compound & space group & case & method & remark & electron affinity (EA) [eV] & experimental value \\
\hline
rhombohedral MoS$_{2}$ & - & nanosheet, 5 layers & r2SCAN & doubtful & 4.57 & MoS2 (P63/mmc): electron affinity 4 eV \\
AlN & F$\bar{4}$3m & (110) surface plane, 7.7 Å film & PBE+D3(BJ) & - & 3.05 & AlN (P63mc): electron affinity 1.9 eV \\
ZnInAlO$_{4}$ & R3m & (11$\bar{2}$0) surface plane, 4.9 Å film & PBE & - & 4.46 & - \\
CaCdBr$_{4}$ & C2/m & nanosheet, 2 layers & HSEsol & - & 3.86 & - \\
InP & - & (110) surface plane, 12.6 Å film & r2SCAN & - & 4.10 & electron affinity 4.38 eV (single crystal, (110) face, photoelectric threshold minus gap) \\
Hf$_{3}$Se$_{5}$S & - & nanosheet & r2SCAN & - & 5.50 & - \\
Ge & - & (111) surface plane, 6.7 Å film, hydrogen-capped & PBEsol & - & 4.14 & - \\
Si$_{3}$Ge$_{2}$Sn & P3m1 & (11$\bar{2}$0) surface plane, 8.1 Å film, hydrogen-capped & PBEsol & - & 3.45 & - \\
ordered NaBiS$_{1.5}$Te$_{0.5}$ & Cm & (010) surface plane, 4.2 Å film & PBE0@PBE & - & 2.31 & - \\
AlBAs$_{2}$ & R3m & (11$\bar{2}$0) surface plane, 12.8 Å film & HSE06 & - & 4.33 & - \\
rhombohedral Al$_{4}$C$_{3}$ & R$\bar{3}$m & (11$\bar{2}$0) surface plane, 8.3 Å film & PBEsol & - & 3.86 & - \\
InSbTe3 & - & sheet & r2SCAN & doubtful & 4.96 & - \\